We ran rVV10 on trigonal RuPdPtO$_6$ (P312, #149) and found that its formation energy referenced to the P$\bar{3}$1m phases of RuPd$_2$O$_6$ and RuPt$_2$O$_6$ is -3.068 meV atom⁻¹ and its polycrystalline Poisson's ratio ν (Hill average) is 0.281.